## KTlSe2 in I4/mcm
DFT-HSE06 results
calculated bandgap energy: 1.91 eV

## RbFeCl3 in C2/c
r²SCAN+U+rVV10 results
calculated bandgap energy: 2.73 eV

## Li2BeP4O12 in I-4
DFT-HSE06 results
calculated bandgap energy: 7.85 eV

## Rb2CeBr5 in Pnma
r²SCAN+U results
calculated bandgap energy: 2.00 eV